orthorhombic Pb3TeO4I2 (010) surface in #38, 11.4 Å thick | SCAN+rVV10 | CBM depth below vacuum: 4.31 eV
monoclinic CoPtSe4 in #10, two-dimensional (2D) nanosheet, 2 monolayers | rVV10 | electronic density of states near the Fermi level (within about 0.2 eV): 0.740 states/eV per atom
trigonal TiPt4Se10 in #164, substitutional gallium impurity at the platinum site (GaPt) (site 1 of 2), site fraction 1/12 | HISS | electronic density of states near the Fermi level (within about 0.4 eV): 0.117 states/eV per atom
MgIrP in Pnma, neutral P-on-Mg antisite, 24-atom cell | DFT (r2SCAN) | electronic density of states near the Fermi level (within about 0.4 eV): 0.322 states/eV per atom
tetragonal HfIr2In in #139, neutral iridium-on-hafnium antisite defect (IrHf), relative to the pure elements, supercell of 32 atoms | hybrid DFT (HSE06) (remark: doubtful: it includes the strain energy of another functional's geometry) | ΔEf: 3.41 eV
Ga2S2Te in I41md | DFT (r2SCAN) | theoretical widest band gap in the vicinity of the Fermi level: 2.485 eV | theoretical energy gap between occupied and unoccupied states: 2.485 eV
Nb3Ru in Cmcm, (001) surface, 9.0 Å film | DFT-PBEsol | E_vac − EF: 4.47 eV
orthorhombic TiNb2Co4Ge4 in #44 | MACE-MPA-0 (machine-learned potential) | cell volume per atom: 14.0 Å³ per atom
orthorhombic TaNiGe in #62 | r2SCAN+rVV10 | cell volume per atom: 13.9 Å³ per atom
monoclinic Au8Cu3 in #12, neutral hydrogen interstitial (H_i), Cu-rich limit, 33-atom supercell | hybrid DFT (HSE06) (remark: doubtful: it includes the strain energy of another functional's geometry) | ΔEf: 0.75 eV
rhombohedral HfS2 in #166, two-dimensional (2D) nanosheet, 1 layer thick | optB88-vdW | ionization energy: 6.74 eV
LaFI2, two-dimensional (2D) nanosheet | hybrid DFT (HSE06) | theoretical widest band gap in the vicinity of the Fermi level: 3.870 eV | theoretical energy gap between occupied and unoccupied states: 3.870 eV